Simulation summary

DD-PBE0 on HSE06 geometries gives the hafnium-titanium pair (Hf_Al–Ti_Al) in 2H-AlN (charge +1, spin 1/2, about Cs symmetry, nucleus: Al with 4 N at 1.86 to 1.89 Å, 3.24 Å from the atom with the most spin, mean of 2 alike) (remark: the isotropic part lacks core polarization) an isotropic ²⁷Al hyperfine coupling a of 4.44 MHz and an axial ²⁷Al hyperfine coupling b (A∥ = a + 2b) of 0.73 MHz.

r²SCAN on HSE06 geometries predicts that tantalum incorporated on the aluminum sublattice (Ta_Al) in corundum (Al2O3) (charge -3, spin 1/2, about C1 symmetry, nucleus: Al with 4 O at 1.80 to 2.12 Å, 2.67 Å from the atom with the most spin) (remark: this charge is never the stable one; the isotropic part lacks core polarization) has an isotropic ²⁷Al hyperfine coupling a of 22.0 MHz and an axial ²⁷Al hyperfine coupling b (A∥ = a + 2b) of 8.10 MHz.